Computed values

cubic Ni2Nb4C (space group Fd-3m) / r2SCAN / shear modulus 97.3 GPa / Young's modulus 254 GPa / Poisson ratio 0.31 / density 8.40 g/cm³ / hydrostatic bulk modulus 220 GPa / universal anisotropy index 0.00
orthorhombic GaRu5Y6 (space group Immm) / r2SCAN / shear modulus 51.6 GPa / Young's modulus 134 GPa / Poisson ratio 0.30 / density 7.66 g/cm³ / hydrostatic bulk modulus 110 GPa / universal anisotropy index 0.07
tetragonal InAu2AgTe4 (space group I-42m) / r²SCAN+rVV10 / shear modulus 7.4 GPa / Young's modulus 21.2 GPa / Poisson ratio 0.44 / density 7.49 g/cm³ / hydrostatic bulk modulus 55.0 GPa / universal anisotropy index 2.5
Ba4MgAu3 (space group Pmm2) / r2SCAN / shear modulus 9.5 GPa / Young's modulus 25.3 GPa / Poisson ratio 0.33 / density 6.70 g/cm³ / hydrostatic bulk modulus 24.7 GPa / universal anisotropy index 0.32
Ba3Zn4Si4 (space group Immm) / r2SCAN / shear modulus 37.3 GPa / Young's modulus 91.2 GPa / Poisson ratio 0.22 / density 4.97 g/cm³ / hydrostatic bulk modulus 53.5 GPa / universal anisotropy index 0.25
tetragonal Mg4Ca5Sr (space group P4/mmm) / r2SCAN / shear modulus 13.6 GPa / Young's modulus 34.0 GPa / Poisson ratio 0.25 / density 1.83 g/cm³ / hydrostatic bulk modulus 22.5 GPa / universal anisotropy index 1.6
orthorhombic YGe2 (space group Cmcm) / r2SCAN / shear modulus 49.9 GPa / Young's modulus 124 GPa / Poisson ratio 0.24 / density 6.03 g/cm³ / hydrostatic bulk modulus 77.3 GPa / universal anisotropy index 0.77
orthorhombic La4As3O4 (space group Amm2) / r2SCAN / shear modulus 38.1 GPa / Young's modulus 97.4 GPa / Poisson ratio 0.28 / density 5.95 g/cm³ / hydrostatic bulk modulus 72.2 GPa / universal anisotropy index 0.44
Ag2CuMnO4 (space group P2/m) / r²SCAN+U / shear modulus 35.9 GPa / Young's modulus 99.2 GPa / Poisson ratio 0.38 / density 6.90 g/cm³ / hydrostatic bulk modulus 125 GPa / universal anisotropy index 8.0
BaCoNiAs2 (space group I-4m2) / r2SCAN / shear modulus 38.2 GPa / Young's modulus 97.6 GPa / Poisson ratio 0.28 / density 6.74 g/cm³ / hydrostatic bulk modulus 72.7 GPa / universal anisotropy index 0.91
cubic InRuNbMg (space group F-43m) / r2SCAN / shear modulus 50.0 GPa / Young's modulus 135 GPa / Poisson ratio 0.35 / density 8.21 g/cm³ / hydrostatic bulk modulus 152 GPa / universal anisotropy index 1.2
tetragonal Ir6NbZr (space group P4/mmm) / r2SCAN / shear modulus 195 GPa / Young's modulus 485 GPa / Poisson ratio 0.24 / density 18.3 g/cm³ / hydrostatic bulk modulus 313 GPa / universal anisotropy index 0.34